Calculated properties

Task: estimate the DD-PBE0 result for F on O's site in amorphous InGaZnO4 (at an O site originally bonded to Ga at 1.92 Å, Zn at 1.94 Å, Zn at 1.99 Å, Zn at 2.06 Å) (remark: a learned potential made the glass; not checked against measurements; one site in one model).
Answer: reaction energy of filling the O vacancy (negative if favourable) (from ½F2, charge 0 when empty and +1 when filled, Fermi level at the conduction band minimum) -3.98 eV and reaction energy of filling the O vacancy (negative if favourable) (from ½F2, charge +2 when empty and +1 when filled, Fermi level at the conduction band minimum) -5.27 eV